At the vdW-DF3-opt1 level, S₆TiZr₂ (P3̄1c) shows an electron effective mass of 0.64 electron masses. At the PBEsol+D3 level, BaGa₄O₇ (Pmn2₁) shows an electron effective mass of 0.34 electron masses. According to GFN1-xTB (tight binding), 21H-CSi (P3m1) has an electron effective mass of 0.69 electron masses. Experimentally, CSi (α, P63mc) has an electron mass of 0.6 m_e (averaged effective mass). According to rev-vdW-DF2, As₂SSe₂ (C2/m) has an electron effective mass of 0.13 electron masses.